Computed values

Within r²SCAN-D4//ωB97X-D3(BJ), gaseous ZrFCl (name: chlorofluorozirconium) (remark: not checked against measurements) is found to have an IE_ad of 7.20 eV and a vertical first electron affinity of 1.06 eV.
Within r²SCAN-D4//ωB97X-D3(BJ), gaseous YF2 (name: yttrium difluoride) is found to have an IE_ad of 6.42 eV.
gaseous ZrS (name: zirconium monosulfide) was studied in B2GP-PLYP-D3(BJ)//ωB97X-D3(BJ) (remark: not checked against measurements; a ground state's spin is unsure), where its IE_ad equals 6.84 eV.
gaseous NHF (name: fluorohydridonitrogen) was studied in B2GP-PLYP-D3(BJ)//ωB97X-D3(BJ) (remark: not checked against measurements; a ground state's spin is unsure), where its IE_ad equals 11.80 eV.
Within CCSD(T)//ωB97X-D3(BJ), gaseous WBr3 (name: tungsten tribromide) (remark: not checked against measurements; a ground state's spin is unsure) is found to have an IE_ad of 7.98 eV.
gaseous Ni(allyl)2 (name: bis(allyl)nickel) was studied in B2GP-PLYP-D3(BJ)//ωB97X-D3(BJ) (remark: not checked against measurements; the double hybrid and the other functionals disagree; spin-contaminated), where its IE_ad equals 7.93 eV.
Within ωB97M-V//ωB97X-D3(BJ), gaseous Co(PH3) (name: (phosphine)cobalt) (remark: not checked against measurements; a ground state's spin is unsure) is found to have an IE_ad of 5.63 eV.
Within PBE0-D3(BJ)//ωB97X-D3(BJ), gaseous TiF2Cl2 (name: dichlorodifluorotitanium) (remark: not checked against measurements) is found to have an IE_ad of 11.43 eV, a vertical first electron affinity of 1.73 eV, an EA_ad of 2.42 eV and a first VDE of the corresponding monoanion of 3.08 eV.
gaseous NbF5(C2H4) (name: (ethylene)pentafluoroniobium) was studied in r²SCAN-D4//ωB97X-D3(BJ) (remark: not checked against measurements; DFT may falsely share the charge between the ion's pieces), where its adiabatic ionisation potential (AIP) for forming the cation as weakly bound fragments equals 9.88 eV.
Within ωB97M-V//ωB97X-D3(BJ), gaseous GaBr2(SMe2) (name: dibromo(dimethyl sulfide)gallium) (remark: not checked against measurements) is found to have an IE_ad of 6.38 eV.
Within ωB97M-V//ωB97X-D3(BJ), gaseous W(tBu)F4 (name: (tert-butyl)tetrafluorotungsten) (remark: not checked against measurements) is found to have an IE_ad of 7.96 eV.
gaseous SiF2(Me-amd) (name: (N,N'-dimethylacetamidinato)difluorosilicon) was studied in ωB97M-V//ωB97X-D3(BJ) (remark: not checked against measurements), where its IE_ad equals 4.70 eV.